Simulation summary

Within PBE0-D3(BJ) on r2SCAN+rVV10 geometries, the reaction Si-N + NH3 → Si-NH2 + H-N of one molecule with one Si-N bond in amorphous SiBCN with 8 at.% H (Si28B24N54C8H10 model) (at one 1.71 Å bond picked for a low transition state, with the attacked Si bonded to 2 N and 1 C, and the leaving N to 3 Si at angles of 112° and 114° to the bond) (remark: the same calculation in r2SCAN+rVV10 missed its lab check on reaction energies; the glass is a bond-switching model; this glass's gap and easiest reactions may be those of defects; the attacked bond doesn't fully break) is found to have a ΔrE relative to the infinitely separated molecule and glass, negative if exoergic of -1.02 eV. Hf0.5Zr0.5O2 (polar orthorhombic, Pca2_1) co-doped with Y on 12.5% and Ge on 6.25% of cation sites, with charge-compensating vacancies on 3.12% of the O sublattice (stress-free, one quasi-random Hf13Zr13Y4Ge2O62 cell, single domain, axis 1 the long one and 3 along the polarization as counted from fluorite) was studied in r2SCAN+rVV10 (remark: not checked against measurements), where its stress-form piezoelectric constant (e31) equals -0.63 C m⁻², its stress-form piezoelectric constant (e32) equals -0.97 C m⁻², its stress-form piezoelectric constant (e15) equals 0.06 C m⁻² and its stress-form piezoelectric constant (e24) equals 0.72 C m⁻².